{"formula": "hBN:C,O [C_B at (1,1) + C_N at (0,0), (1,0) + O_N at (0,1), strain ε = (+3%, +3%)]", "xc": "ΔSCF with r²SCAN (spin-purified singlet)", "zero-phonon line energy [eV]": 2.833}
{"formula": "uncharged OV defect in a (−1, −1, −1)%-strained 3C-SiC crystal", "xc": "VASP (PBE, k-mesh)", "zero-phonon line energy [eV]": 1.154, "HR factor S": 1.46, "z component of the Stark dipole [D]": -1.06}
{"formula": "OV⁰ in 3C-SiC at (+0.5, +0.5, −1.5)% strain", "xc": "VASP (PBE, k-mesh)", "zero-phonon line energy [eV]": 1.010, "HR factor S": 1.13, "radiative recombination lifetime [ns]": 77.9}